DFT results

At the HSE06-D3(BJ)//r2SCAN+rVV10 level, tetrakis(ethylmethylamido)hafnium adsorbed on hydroxylated α-cristobalite SiO2(101) (4.9 single silanols/nm²) (1.63 nm² cell) (remark: not checked against measurements) shows an adsorption energy for molecular (undissociated) adsorption, negative if favourable of -1.25 eV.
According to transition-state theory on HSE06-D3(BJ)//r2SCAN+rVV10, the reaction Si-H* + Ru(EtCp)2 → Si-Ru(EtCp)* + EtCpH (Ru(EtCp)2 = bis(ethylcyclopentadienyl)ruthenium) on Si0.5Ge0.5(100)-(2×1):H (1 H per dimer atom) (1.22 nm² cell, gas at 10 Pa) (remark: r2SCAN+rVV10 missed its lab check on sticking probabilities; a lower path may exist; one random arrangement of the alloy; with estimated vibrations) has a log10 of the rate constant from the adsorbed state in s⁻¹ at 250 °C of -3.3.
At the r2SCAN+rVV10 level, the reaction O-H* + Hf(NEtMe)4 → O-Hf(NEtMe)3* + HNEtMe (Hf(NEtMe)4 = tetrakis(ethylmethylamido)hafnium) at a full inhibitor layer of ethanol (bound by EtOH + OH* → C2H5O* + H2O; 5.9 per nm²), less one molecule per cell, on amorphous HfO2 with 6.7 OH per 100 Å² of surface (1.19 nm² cell) (remark: one patch of a glass that a learned potential made) shows an interatomic distance between the reacting hydrogen and nitrogen atoms at the transition state of 1.31 Å, an interatomic distance between the reacting hafnium and oxygen atoms at the transition state of 2.48 Å, an interatomic distance between the reacting oxygen and hydrogen atoms at the transition state of 1.22 Å and an interatomic distance between the reacting hafnium and nitrogen atoms at the transition state of 2.24 Å.
At the transition-state theory on r2SCAN+rVV10 level, dimethylbis(methylcyclopentadienyl)hafnium adsorbed on a full inhibitor layer of butanethiol (bound by BuSH → C4H9S* + ½ H2; 6.1 per nm²), less one molecule per cell, on pristine W(110) (1.48 nm² cell, gas at 10 Pa) (remark: not checked against measurements; the reference layer relaxed to a lower form; with estimated vibrations) shows a base-10 logarithm of the equilibrium fractional coverage of the intact adsorbate at 250 °C, without reactions of -9.1.